Calculated properties

[PET-OMat-S (machine-learned potential)] Ti2Mo5Co (space group Pmmm) (remark: without LO-TO splitting): highest phonon wavenumber at q = 0 (without LO–TO splitting) = 295 cm-1
[DFT-r2SCAN] IrPd7 (space group Fm-3m): atomic volume = 15 Å^3/atom
[DFT-HSE06] RbSrCl3 (space group P4/mbm) (remark: doubtful): reciprocal of the direction-averaged inverse hole effective mass = 1.745 m_0
[DFT-r2SCAN] Ti10ON (space group P-1), +1% uniaxial strain along [001]: calculated electronic band gap = 0.0 eV
[DFT (LDA)] Al4P3As (space group R3m): reciprocal of the direction-averaged inverse hole effective mass = 0.336 m_0
[SCAN] PtMoS4 (space group C2/m), on the lattice of PtMoSe4: calculated electronic band gap = 0.0 eV
[r2SCAN+rVV10] TiSnPt3Se10 (space group P3m1): calculated electronic band gap = 0.0 eV
[DFT-PBEsol] Co3Mo3Pt2 (space group Pmm2): total magnetic moment per atom = 0.2 μB/atom